B82-Zr2Al / rev-vdW-DF2 / relative energy of a competing I4/mcm phase (this structure = 0) 0.047 eV/atom